First-principles data

We ran ωB97M-V//r2SCAN+rVV10 on SiF₄ adsorbate on a clean amorphous InGaZnO₄ substrate (adsorbed without dissociation, 0.86/nm²) (remark: not checked against measurements; one small patch, and a learned potential made the glass) and found that its energy of adsorption, negative when adsorption is favorable is -2.04 eV.

We ran r2SCAN ΔSCF on r2SCAN+rVV10 geometries on a surface Ru atom (bonded to 6 Al and 4 Ru, and to C and O of the adsorbate; 0.1 Å above the adsorbate-free surface's top heavy atom) beside reacted HCOOH (split into CHO2 (on Al and Ru) and H (on Ru)) on pristine RuAl (110) facet (areal coverage of 1.00 per square nanometer) (remark: its lab check passed, but had no case like this; other products may be lower) and found that its Ru 3d5/2 BE shift from the substrate signal is 0.07 eV, its Ru 3d5/2 BE shift from the substrate line (initial-state part only) is 0.13 eV and its final-state component of the Ru 3d5/2 CLS (referenced to the substrate line) is -0.06 eV.

When V_O near the a-SiO₂/a-InGaZnO₄ interface, model 2 (a-InGaZnO₄ side, 3.4 Å from interface 2, local coordination 1 Ga + 1 In + 1 Zn) is calculated with HSE (remark: one site in one model; the glass itself may hold the carrier; includes a wider rearrangement of the stack; a lower structure may be missing; this method missed its lab check; includes rebonding), the configuration coordinate displacement ΔQ for the +2/0 transition is 19.4 amu^½ Å.

We ran optB88-vdW//rev-vdW-DF2 on H₂ on Cl-precovered Rh(111) (4.0 Cl/nm²) (surface cell area 1.01 nm²) (remark: the same calculation in rev-vdW-DF2 missed its lab check on clean surfaces; it may split as it lands) and found that its ΔE_ads relative to the clean surface (positive = weaker adsorption) is 0.13 eV.

When the reaction Hf* + 4 F* + 2 PMe3(g) → Hf vacancy + HfF4(PMe3)2(g) at a top Hf atom (originally bonded to already come out onto the surface, 6.3 Å from its site, and has 6 F) on fluorinated monoclinic HfO2(-111), with 18.3 F per nm² (in a rebuilt form of the surface, 1.31 nm² cell) is calculated with RPBE//r2SCAN+rVV10 (remark: not checked against measurements; the surface has many rebuilt forms, and lower ones may exist; the surface is metastable, as it has a lower form), the total reaction energy per atom removed is 0.28 eV.

We ran B2GP-PLYP-D3(BJ)//ωB97X-D3(BJ) on the gas-phase electron-impact dissociative ionization e + SnBrI₃ → SnI₃⁺ + Br + 2e (remark: not checked against measurements) and found that its minimum energy thermochemically required for the reaction at 0 K is 10.48 eV.

We ran rev-vdW-DF2 on the reaction SiI3* → SiI2* + I* on Si-terminated ZrSi2(021) (axes c < a < b) (remark: this method missed its lab check; no saddle, as the path falls straight to the products; the top lies below the separated reactants or products) and found that its maximum energy along the proposed reaction path, relative to the adsorbed reactant is -0.06 eV.

We ran a collision-limit estimate on ωB97M-V//PBE0-D3(BJ) on the gas-phase reaction SeFCl → SeCl + F (remark: not checked against measurements) and found that its upper limit of log10 k∞ (k∞ in s⁻¹) at 200 °C is -20.1, its upper limit of log10 k∞ (k∞ in s⁻¹) at 300 °C is -13.8 and its upper limit of log10 k∞ (k∞ in s⁻¹) at 400 °C is -9.4.

We ran r²SCAN on Ta (Im-3m) (in uniaxial strain normal to (111), lateral lattice held) (remark: not checked against measurements; approximate; only a few wavevectors were tested) and found that its ideal strength (true stress, limited by phonon instability) is 32.1 GPa and its critical engineering tensile strain εc for the first lattice instability is 24.0 %.

We ran transition-state theory on optB88-vdW//r2SCAN+rVV10 on the reaction HfCl4 → HfCl3* + Cl* at a full inhibitor layer of (dimethylamino)trimethylsilane (bound by SiMe3(NMe2) → SiC5H14N* + ½ H2; 2.0 per nm²), less one molecule per cell, on clean tungsten (110) surface (at a gas pressure of 10 Pa, in a 1.48 nm² simulation cell) (remark: not checked against measurements; with estimated vibrations) and found that its activation energy of the reaction from the adsorbed state, from the local Arrhenius slope at 250 °C is 0.32 eV, its log10 of the rate constant from the adsorbed state in s⁻¹ at 250 °C is 10.0, its lg(k_rev/s⁻¹), T = 250 °C is 12.1 and its log10(r_fwd / s⁻¹) per site at 250 °C, reverse reaction neglected is 4.1.

We ran r2SCAN+rVV10 on H₂O₂ adsorbed on the clean Ti(0001) surface (coverage 0.84 per nm², reacted: split into 2 × OH (on Ti), 1 O-O bond opened) (remark: the slab's magnetism is unchecked; the slab's magnetism is probably much exaggerated) and found that its nonlocal vdW term of the adsorption energy is -0.22 eV.

When chlorine atom replacing selenium in a free-standing 2H-MoSe₂ monolayer is calculated with HSE (remark: a lower bound, as the guest's own compounds aren't counted; not checked against measurements), the E_f (q = 0, Mo-rich, μ_Cl from Cl₂ gas) is -0.12 eV and the E_f (q = 0, Se-rich, μ_Cl from Cl₂ gas) is 1.04 eV.

We ran rev-vdW-DF2 on the elementary step CFO* + * → CO* + F* on Co(0001) and found that its length of the breaking C-F bond in the transition state is 1.51 Å, its transition-state imaginary-mode wavenumber with immobile slab atoms, sign dropped is 110 cm^-1, its net QTAIM charge on the adsorbate in the transition state is -0.72 e and its E_ZPE(TS) − E_ZPE(IS) is -0.05 eV.

We ran DD-PBE0 on r2SCAN geometries on amorphous Si₂N₂O with one added Cu atom (charge: +1, configurational average over supercells) (remark: not checked against measurements; a learned potential made the glass; the guest binds to a flaw of the glass in some cells) and found that its Em (10 Å, from lowest-energy site) is 1.76 eV.

We ran a collision-limit estimate on CCSD(T)//PBE0-D3(BJ) on the gas-phase reaction Hf(iPr)(OMe)3 → Hf(OMe)3 + iPr (remark: not checked against measurements) and found that its upper limit of log10 k∞ (k∞ in s⁻¹) at 200 °C is -10.0, its upper limit of log10 k∞ (k∞ in s⁻¹) at 300 °C is -4.5 and its upper limit of log10 k∞ (k∞ in s⁻¹) at 400 °C is -0.7.

We ran r2SCAN-D4/SMD//B3LYP-D4 with no outer waters on the reaction [Ru(OH)₄(H₂O)₂] + H₂O₂ ⇌ [Ru(HO₂)(OH)₃(H₂O)₂] + H₂O in aqueous solution (ligand, in any protonation state: peroxide) (remark: not checked against measurements, and ωB97M-V/SMD's mean absolute error on binding constants is 8.1 log units) and found that its logarithmic equilibrium constant log K at 25 °C is 6.9.

When gaseous BMe3(NCMe) (name: (acetonitrile)trimethylboron) is calculated with ωB97M-V//ωB97X-D3(BJ), the ΔE_relax (cation, neutral geometry → cation geometry) is -1.07 eV.

When Si₂H₆(a) → SiH₃SiH₂(a) + H(a) on the Mo(110) surface with a preadsorbed chlorine density of 8.9 atoms/nm² (surface cell area 1.12 nm²) is calculated with rev-vdW-DF2 (remark: this method missed its lab check on clean surfaces' barriers; the layer rearranges into a higher form than its reference, and a lower one may exist; the barrier may be far too high, as the top wasn't joined to the reactant; getting through the layer probably has a higher barrier; no saddle, as the path falls straight to the products), the energy of the highest point on the proposed path relative to the gas-phase reactant is 0.27 eV.

When the reaction O-H* + Hf(MeCp)2Me(OMe) → O-Hf(MeCp)2Me* + MeOH (Hf(MeCp)2Me(OMe) = methoxo(methyl)bis(methylcyclopentadienyl)hafnium) at a full inhibitor layer of butanethiol (bound by BuSH + OH* → C4H9S* + H2O; 3.3 per nm²) on a-HfO₂ with a surface OH coverage of 6.7 per nm² (1.19 nm² supercell) is calculated with r2SCAN+rVV10 (remark: a surface atom is drawn up, over an unknown barrier; an unconfirmed saddle; one patch of a glass that a learned potential made), the shorter reacting H-O distance at the transition state is 1.10 Å, the longer reacting H-O distance at the transition state is 1.34 Å, the shorter reacting Hf-O distance at the transition state is 2.18 Å and the longer reacting Hf-O distance at the transition state is 2.37 Å.

When an O atom (in C6H20HfN3O3Sn; bonded to H and Sn; accepting an H bond from O) of the adsorbed product of the step Sn-O-H* + Hf(NMe2)4 → Sn-O-Hf(NMe2)3* + HNMe2 (earlier: SnCl4 binds at O-H and loses Cl as HCl, then H2O replaces the grafted group's Cl with OH, releasing HCl (three times)) on α-cristobalite SiO₂(101) slab with single (Q3) silanols at a coverage of 4.9 nm⁻² (areal coverage of 0.61 per square nanometer) is calculated with r2SCAN ΔSCF on r2SCAN+rVV10 geometries (remark: its lab check passed, but had no case like this; the product may have lower forms), the O 1s binding energy (referenced to the vacuum level of the adsorbate-free surface, calibrated to one measured line) is 537.70 eV, the O 1s BE shift from the substrate signal is -0.27 eV, the O 1s BE shift from the substrate line (initial-state part only) is 0.01 eV and the final-state component of the O 1s CLS (referenced to the substrate line) is -0.28 eV.

When a Zn atom (bonded to 4 O; to 5 O without the defect; 2.39 Å from the defect) at an O vacancy holding one H (charge +1; as H on metal; the missing O was bonded to 1 In, 1 Ga and 2 Zn; nearest metals In at 2.0 Å, Zn at 2.3 Å, Zn at 2.4 Å, Ga at 2.7 Å and Zn at 3.5 Å) in a-InGaZnO (In:Ga:Zn = 1:1:2) is calculated with HSE06 on r2SCAN geometries (remark: such values missed their lab check; a learned potential made the glass; includes a lasting rearrangement of the glass), the ⁶⁷Zn quadrupolar coupling constant C_Q is -22.2 MHz.

When the silyl-transfer reaction Pt(CH₂CHCH₂)₂ + SiH₄ → Pt(CH₂CHCH₂)(SiH₃) + CH₃CHCH₂ in the gas phase is calculated with ωB97M-V//ωB97X-D3(BJ), the quantum tunnelling correction factor at 100 °C from the Eckart model for the highest transition state is 1, the quantum tunnelling correction factor at 200 °C from the Eckart model for the highest transition state is 1, the quantum tunnelling correction factor at 300 °C from the Eckart model for the highest transition state is 1 and the quantum tunnelling correction factor at 400 °C from the Eckart model for the highest transition state is 1.

We ran r2SCAN+rVV10 on magnesium- and tantalum-codoped wurtzite AlN, with 4.17% and 2.08% of cation sites occupied, respectively (no applied stress, one SQS realization with cell contents Al₄₅Mg₂TaN₄₈) and found that its cell volume per cation is 21.05 Å³, its c/a lattice parameter ratio is 1.596 and its mean dimensionless internal parameter, u is 0.3826.

When an O atom (neighbours Zn at 1.93 Å (which has 4 O), Zn at 1.98 Å (4 O), Zn at 2.05 Å (4 O), In at 2.22 Å (6 O); 2.14 Å from the defect) at an O vacancy (charge +2; the missing O was bonded to 3 In and 1 Zn; nearest metals Zn at 1.7 Å, In at 2.6 Å, In at 2.7 Å, In at 2.8 Å and Zn at 3.2 Å) in amorphous In-Zn oxide (In:Zn = 1:3) (1 eV broadening, energy scale calibrated to ZnO's measured peak) is calculated with r2SCAN with half a core hole (remark: such values missed their lab check; a learned potential made the glass; includes a lasting rearrangement of the glass), the O K-edge absorption threshold (taken at a cross-section of 0.25 Mb) is 531.40 eV, the O K-edge XAS intensity-weighted average energy (IWAE, 528–548 eV) is 538.82 eV, the O K-edge NEXAFS peak position (1st of 3) is 533.9 eV, the O K-edge absorption peak energy (2nd of 3 peaks) is 536.6 eV and the O K-edge XAS peak energy E_peak (3rd of 3) is 542.4 eV.